First-principles data

With HSE06 on r2SCAN+rVV10 geometries, we obtain for polar orthorhombic Hf₀.₅Zr₀.₅O₂ with Sn substituting for 6.25% of the cations (cell relaxed to zero stress, single Hf₁₅Zr₁₅Sn₂O₆₄ SQS, lowest-energy polarization inversion path found with no imposed uniformity, 32 f.u.) (remark: not checked against measurements) a ferroelectric switching barrier of 68.0 meV per formula unit.
Calculations on polar orthorhombic (Pca21) ZrO2 with Sc on 6.25% of the cation sites and Ta on 6.25% of the cation sites (stress-free, one quasi-random Zr28Sc2Ta2O64 cell, uniform polarization reversal with oxygen crossing the cation planes, through Pbcm) with DFT (PBEsol) (remark: not checked against measurements) yield a ferroelectric switching barrier of 131.0 meV per formula unit, a ΔE between final and initial polarization states, E_final − E_initial, with dopants kept on their original sites of 0.3 meV per formula unit and a ½ΔP on switching, c-axis component of 66.8 μC/cm2.
With DFT-LDA, we obtain for Hf₀.₅Zr₀.₅O₂ (polar orthorhombic Pca2₁) doped with La on 6.25% of the cation sublattice and charge-balanced by vacancies on 1.56% of O sites (cell relaxed to zero stress, single Hf₁₅Zr₁₅La₂O₆₃ SQS, lowest-energy polarization inversion path found with no imposed uniformity, 32 f.u.) (remark: not checked against measurements) a ferroelectric switching barrier of 39.4 meV per formula unit.
Calculations on orthorhombic Pca2_1 Hf₀.₅Zr₀.₅O₂ with Y and Ge on 6.25% and 3.12% of the cation sites and compensating V_O on 1.56% of the O sites (cell relaxed to zero stress, single Zr₁₅Hf₁₄Y₂GeO₆₃ SQS, lowest-energy polarization inversion path found with no imposed uniformity, 32 f.u.) with HSE06 on r2SCAN+rVV10 geometries (remark: not checked against measurements) yield a ferroelectric switching barrier of 28.7 meV per formula unit.
With DFT (PBEsol), we obtain for wurtzite GaN with Y on 16.7% of the cation sites (stress-free, one quasi-random Ga40Y8N48 cell, uniform polarization reversal through the layered hexagonal structure) (remark: not checked against measurements) a ferroelectric switching barrier of 331.9 meV per formula unit and a ΔE between final and initial polarization states, E_final − E_initial, with dopants kept on their original sites of 2.4 meV per formula unit.
Calculations on polar orthorhombic (Pca21) HfO2 with Zr on 75% of the cation sites (stress-free, one quasi-random Zr24Hf8O64 cell, lowest unconstrained path found for polarization reversal in 32 formula units) with HSE06 on r2SCAN+rVV10 geometries (remark: not checked against measurements; its saddle is one of uniform reversal) yield a ferroelectric switching barrier of 49.5 meV per formula unit.
With DFT (r2SCAN), we obtain for polar orthorhombic HfO₂ with Si substituting for 6.25% of the cations (stress-free cell, one SQS of composition Hf₃₀Si₂O₆₄, uniform +P to -P reversal, polar ↔ spacer layers) (remark: not checked against measurements) a ferroelectric switching barrier of 20.9 meV per formula unit, a ΔE between final and initial polarization states, E_final − E_initial, with dopants kept on their original sites of -3.2 meV per formula unit and a ½ΔP on switching, c-axis component of 38.1 μC/cm2.
Calculations on Ce-doped polar orthorhombic (Pca2_1) ZrO₂ with Ce on 12.5% of cation sites, the dopants filling adjacent cation planes normal to the polar phase's c axis in turn (zero stress, Zr₂₈Ce₄O₆₄ supercell, homogeneous switching via Pbcm with O atoms crossing the cation planes) with DFT (PBEsol) (remark: not checked against measurements) yield a ferroelectric switching barrier of 136.1 meV per formula unit, a ΔE between final and initial polarization states, E_final − E_initial, with dopants kept on their original sites of -0.1 meV per formula unit and a ½ΔP on switching, c-axis component of 71.6 μC/cm2.
Calculations on polar orthorhombic (Pca21) HfO2 with Nb on 12.5% of the cation sites and N on 6.25% of the anion sites (stress-free, one quasi-random Hf28Nb4O60N4 cell, uniform polarization reversal through the tetragonal structure) with DFT (r2SCAN) (remark: not checked against measurements; the tetragonal structure is distorted) yield a ferroelectric switching barrier of 72.3 meV per formula unit, a ΔE between final and initial polarization states, E_final − E_initial, with dopants kept on their original sites of 2.5 meV per formula unit and a ½ΔP on switching, c-axis component of 52.5 μC/cm2.
Calculations on Hf₀.₅Zr₀.₅O₂ (polar orthorhombic Pca2₁) doped with Ba on 3.12% of the cation sublattice and charge-balanced by vacancies on 1.56% of O sites (zero stress, one Zr₁₆Hf₁₅BaO₆₃ SQS supercell, coherent switching, oxygen moving across the cation planes, Pbcm pathway) with HSE06 on r2SCAN+rVV10 geometries (remark: not checked against measurements) yield a ferroelectric switching barrier of 170.8 meV per formula unit.
With DFT (PBEsol), we obtain for ZrO₂ (polar orthorhombic Pca2₁) doped with Nd on 6.25% of the cation sublattice and charge-balanced by vacancies on 1.56% of O sites (stress-free cell, one SQS of composition Zr₃₀Nd₂O₆₃, uniform +P to -P reversal, polar ↔ spacer layers) (remark: not checked against measurements) a ferroelectric switching barrier of 32.8 meV per formula unit, a ΔE between final and initial polarization states, E_final − E_initial, with dopants kept on their original sites of 21.1 meV per formula unit and a ½ΔP on switching, c-axis component of 46.8 μC/cm2.
Calculations on wurtzite-structure GaN with 41.7% of its cation sites occupied by Er (cell relaxed to zero stress, single Ga₂₈Er₂₀N₄₈ SQS, lowest-energy polarization inversion path found with no imposed uniformity, 48 f.u.) with r2SCAN+rVV10 (remark: not checked against measurements) yield a ferroelectric switching barrier of 55.7 meV per formula unit.
With r2SCAN+rVV10, we obtain for polar orthorhombic (Pca21) HfO2 with Lu on 12.5% of the cation sites and compensating vacancies on 3.12% of the O sites (stress-free, one quasi-random Hf28Lu4O62 cell, uniform polarization reversal through the tetragonal structure) (remark: not checked against measurements; the tetragonal structure is distorted) a ferroelectric switching barrier of 44.1 meV per formula unit, a ΔE between final and initial polarization states, E_final − E_initial, with dopants kept on their original sites of 31.0 meV per formula unit and a ½ΔP on switching, c-axis component of 42.7 μC/cm2.
With DFT-LDA, we obtain for polar orthorhombic Hf₀.₅Zr₀.₅O₂ with Ti substituting for 25% of the cations (zero stress, one Hf₁₂Zr₁₂Ti₈O₆₄ SQS supercell, coherent switching, oxygen moving across the cation planes, Pbcm pathway) (remark: not checked against measurements) a ferroelectric switching barrier of 101.4 meV per formula unit, a ΔE between final and initial polarization states, E_final − E_initial, with dopants kept on their original sites of -1.2 meV per formula unit and a ½ΔP on switching, c-axis component of 67.7 μC/cm2.
Calculations on Al-substituted polar orthorhombic Hf₀.₅Zr₀.₅O₂ with Al on 6.25% of cation sites, having compensating vacancies on 1.56% and uncompensated vacancies on 3.12% of its O sites (zero stress, one Hf₁₅Zr₁₅Al₂O₆₁ SQS supercell, coherent switching, oxygen moving across the cation planes, Pbcm pathway) with DFT (r2SCAN) (remark: not checked against measurements) yield a ferroelectric switching barrier of 154.6 meV per formula unit, a ΔE between final and initial polarization states, E_final − E_initial, with dopants kept on their original sites of 34.5 meV per formula unit and a ½ΔP on switching, c-axis component of 72.7 μC/cm2.
With DFT (PBEsol), we obtain for polar orthorhombic Hf₀.₅Zr₀.₅O₂ with Ge substituting for 6.25% of the cations ((001) film under -3% biaxial strain, one quasirandom Hf₁₅Zr₁₅Ge₂O₆₄ supercell, lowest of the unconstrained polarization-reversal paths found, 32 f.u. reversed) (remark: not checked against measurements) a ferroelectric switching barrier of 18.9 meV per formula unit.
Calculations on wurtzite-structure AlN with 41.7% of its cation sites occupied by In (cell relaxed to zero stress, single Al₂₈In₂₀N₄₈ SQS, lowest-energy polarization inversion path found with no imposed uniformity, 48 f.u.) with DFT-LDA (remark: not checked against measurements) yield a ferroelectric switching barrier of 96.8 meV per formula unit.
With HSE06 on r2SCAN+rVV10 geometries, we obtain for wurtzite-structure AlN with 16.7% of its cation sites occupied by Y (fully relaxed, one Al₄₀Y₈N₄₈ SQS, uniform switching through the layered hexagonal (P6_3/mmc) structure) (remark: not checked against measurements) a ferroelectric switching barrier of 230.1 meV per formula unit.
With DFT-LDA, we obtain for polar orthorhombic (Pca21) HfO2 with Sc on 6.25% of the cation sites and Ta on 6.25% of the cation sites (stress-free, one quasi-random Hf28Sc2Ta2O64 cell, uniform polarization reversal with oxygen crossing the cation planes, through Pbcm) (remark: not checked against measurements) a ferroelectric switching barrier of 159.3 meV per formula unit, a ΔE between final and initial polarization states, E_final − E_initial, with dopants kept on their original sites of 0.5 meV per formula unit and a ½ΔP on switching, c-axis component of 67.5 μC/cm2.
With DFT (PBEsol), we obtain for polar orthorhombic (Pca21) HfO2 ((011) film at -1% biaxial strain, uniform polarization reversal with oxygen crossing the cation planes, through Pbcm) (remark: not checked against measurements) a ferroelectric switching barrier of 171.5 meV per formula unit and a ½ΔP on switching, c-axis component of 66.8 μC/cm2.
Calculations on wurtzite-structure Al₀.₇₅Sc₀.₂₅N with 8.33% of its cation sites occupied by La (fully relaxed, one Al₃₂Sc₁₂La₄N₄₈ SQS, uniform switching through the layered hexagonal (P6_3/mmc) structure) with HSE06 on r2SCAN+rVV10 geometries (remark: not checked against measurements) yield a ferroelectric switching barrier of 177.1 meV per formula unit.
Calculations on orthorhombic Pca2_1 HfO₂ with La and Ce on 6.25% and 3.12% of the cation sites and compensating V_O on 1.56% of the O sites (zero stress, one Hf₂₉La₂CeO₆₃ SQS supercell, coherent switching, oxygen moving across the cation planes, Pbcm pathway) with DFT-LDA (remark: not checked against measurements) yield a ferroelectric switching barrier of 145.0 meV per formula unit, a ΔE between final and initial polarization states, E_final − E_initial, with dopants kept on their original sites of -0.7 meV per formula unit and a ½ΔP on switching, c-axis component of 69.0 μC/cm2.
Calculations on Hf₀.₅Zr₀.₅O₂ (polar orthorhombic Pca2₁) doped with Sc on 6.25% of the cation sublattice and charge-balanced by vacancies on 1.56% of O sites (+1% biaxially strained (001) film, disorder represented by a single Hf₁₅Zr₁₅Sc₂O₆₃ SQS, concerted polarization flip, polar and spacer layers exchanging roles) with r2SCAN+rVV10 (remark: not checked against measurements) yield a ferroelectric switching barrier of 36.7 meV per formula unit, a ΔE between final and initial polarization states, E_final − E_initial, with dopants kept on their original sites of 9.4 meV per formula unit and a ½ΔP on switching, c-axis component of 46.6 μC/cm2.
With DFT-LDA, we obtain for wurtzite GaN doped with Hf (6.25% of cation sites), charge-compensated by cation vacancies (2.08% of cation sites) (fully relaxed, one Ga₄₄Hf₃N₄₈ SQS, uniform switching through the layered hexagonal (P6_3/mmc) structure) (remark: not checked against measurements) a ferroelectric switching barrier of 375.8 meV per formula unit, a ΔE between final and initial polarization states, E_final − E_initial, with dopants kept on their original sites of 2.2 meV per formula unit and a ½ΔP on switching, c-axis component of 130.5 μC/cm2.
With r2SCAN+rVV10, we obtain for polar orthorhombic Hf₀.₅Zr₀.₅O₂ with Ce substituting for 6.25% of the cations (+1% biaxially strained (111) film, disorder represented by a single Hf₁₅Zr₁₅Ce₂O₆₄ SQS, concerted polarization flip, polar and spacer layers exchanging roles) (remark: not checked against measurements; another path to the same state is lower) a ferroelectric switching barrier of 78.4 meV per formula unit.
With DFT-LDA, we obtain for polar orthorhombic (Pca21) HfO2 with Lu on 12.5% of the cation sites and Ta on 12.5% of the cation sites (stress-free, one quasi-random Hf24Lu4Ta4O64 cell, uniform polarization reversal through the tetragonal structure) (remark: not checked against measurements) a ferroelectric switching barrier of 67.0 meV per formula unit, a ΔE between final and initial polarization states, E_final − E_initial, with dopants kept on their original sites of -1.2 meV per formula unit and a ½ΔP on switching, c-axis component of 56.9 μC/cm2.
With r2SCAN+rVV10, we obtain for polar Pca2₁ Hf₀.₅Zr₀.₅O₂ with cation-site fractions of 12.5% Al and 12.5% Ta (stress-free cell, one SQS of composition Hf₁₂Zr₁₂Al₄Ta₄O₆₄, uniform +P to -P reversal, polar ↔ spacer layers) (remark: not checked against measurements) a ferroelectric switching barrier of 21.2 meV per formula unit, a ΔE between final and initial polarization states, E_final − E_initial, with dopants kept on their original sites of 7.2 meV per formula unit and a ½ΔP on switching, c-axis component of 36.8 μC/cm2.
Calculations on polar orthorhombic (Pca21) ZrO2 with In on 6.25% of the cation sites and Ta on 6.25% of the cation sites (stress-free, one quasi-random Zr28In2Ta2O64 cell, uniform polarization reversal with the polar and spacer layers swapping roles) with DFT (PBEsol) (remark: not checked against measurements; another path to the same state is lower) yield a ferroelectric switching barrier of 87.2 meV per formula unit.
Calculations on wurtzite-structure Al₀.₆₇Sc₀.₃₃N with 16.7% of its cation sites occupied by B ((0001)-oriented film at -3% epitaxial strain, biaxial, one Al₂₄Sc₁₆B₈N₄₈ special quasirandom structure, uniform switching through the hexagonal layered (h-BN-type) phase) with DFT-LDA (remark: not checked against measurements) yield a ferroelectric switching barrier of 275.7 meV per formula unit and a ΔE between final and initial polarization states, E_final − E_initial, with dopants kept on their original sites of 15.8 meV per formula unit.
With r2SCAN+rVV10, we obtain for polar orthorhombic (Pca21) ZrO2 with uncompensated vacancies on 1.56% of the O sites (stress-free, Zr32O63 cell, uniform polarization reversal through the tetragonal structure) (remark: not checked against measurements) a ferroelectric switching barrier of 41.3 meV per formula unit, a ΔE between final and initial polarization states, E_final − E_initial, with dopants kept on their original sites of 0.1 meV per formula unit and a ½ΔP on switching, c-axis component of 54.7 μC/cm2.
Calculations on Y-substituted polar orthorhombic Hf₀.₅Zr₀.₅O₂ with Y on 6.25% of cation sites, having compensating vacancies on 1.56% and uncompensated vacancies on 1.56% of its O sites (zero stress, one Hf₁₅Zr₁₅Y₂O₆₂ SQS supercell, coherent switching, oxygen moving across the cation planes, Pbcm pathway) with DFT (r2SCAN) (remark: not checked against measurements) yield a ferroelectric switching barrier of 162.5 meV per formula unit, a ΔE between final and initial polarization states, E_final − E_initial, with dopants kept on their original sites of 9.8 meV per formula unit and a ½ΔP on switching, c-axis component of 67.7 μC/cm2.
With DFT (PBEsol), we obtain for Pca2₁ ZrO₂ ((111) film, biaxial strain ε = +1%, uniform switching, oxygen passing through the cation planes via the Pbcm structure) (remark: not checked against measurements) a ferroelectric switching barrier of 145.4 meV per formula unit and a ½ΔP on switching, c-axis component of 67.8 μC/cm2.